DFT results

1. gaseous AlHI2, name: hydridodiiodoaluminium: ωB97M-V//ωB97X-D3(BJ) E(cation, optimized) − E(cation, neutral geometry) -0.54 eV, E(anion//anion) − E(anion//neutral) -0.95 eV